Simulation summary

Crystal & Symmetry & System & Method & Remark & Result \\
\hline
WReO6 & - & sheet, +2.4% biaxial strain in its plane & GGA-PBE & - & lowest zone-center optical phonon frequency (negative if imaginary) -32.07 1/cm \\
hcp Rh & P63/mmc & - & GGA-PBE & doubtful & density of states within about 0.2 eV of the Fermi energy 1.737 states/eV per atom \\
Cd2SeTe & P3m1 & (0001) biaxial strain, ε = +3% & PBE+D3 & - & atomic volume 33 Å³ per atom \\
HgPSe2 & R-3m & - & GGA-PBE & - & density of states within about 0.2 eV of the Fermi energy 0.499 states/eV per atom; avg. Fermi velocity v_F 6.702 10⁵ m/s \\
CaCd2 & I4/mmm & - & AM05 & - & atomic volume 24 Å³ per atom \\
BaScBO3F2 & P-62c & - & SevenNet-0 (machine-learned potential) & - & lowest zone-center optical phonon frequency (negative if imaginary) 59.73 1/cm \\
Ba2LaNi3O7 & Pmmm & - & r2SCAN+rVV10 & - & theoretical bandgap 0.0 eV \\
Li3FeN2 & Ibam & - & r²SCAN & - & magnetic moment per atom 0.3 μB/atom \\
Ca2AgSn & Amm2 & (100) biaxial strain, ε = +1.2% & GGA-PBEsol & - & distance from Sn to its farthest first-shell neighbor 3.301 Å; strain component in the direction normal to (100) -0.684 % \\
HfTiGe2 & Cmmm & keeping the HfTiSi2 lattice & optB86b-vdW & - & theoretical bandgap 0.0 eV \\
VTi3Si4 & Pmmm & +1% biaxial strain in the (001) plane & GGA-PBEsol & - & a 3.535 Å; unit cell dimension b 4.226 Å; lattice parameter c 7.448 Å; calculated density 4.580 g/cm^3; mean nearest-neighbour distance 2.554 Å; shortest V nearest-neighbour distance 2.537 Å \\
HfZr3 & Pmmm & - & GGA-PBE & - & density of states within about 0.2 eV of the Fermi energy 1.531 states/eV per atom; avg. Fermi velocity v_F 3.670 10⁵ m/s \\
TiS2 & P-3m1 & (0001) biaxial strain, ε = +3% & DFT-LDA & - & avg. Fermi velocity v_F 2.859 10⁵ m/s; strain energy per atom 16.46 meV/atom; average in-plane normal stress (+ tensile, − compressive) 4.923 GPa \\
PdCuSn8 & C222 & - & GGA-PBE & - & atomic volume 25 Å³ per atom \\
InCuH2O2 & P-4m2 & - & MACE-MPA-0 (machine-learned potential) & - & E_form -0.6 eV/atom \\
SiGe & Cm & applied [010]–[001] shear of +3% & Tersoff (force field) & - & strain energy per atom 2.994 meV/atom; tangential stress 1.499 GPa \\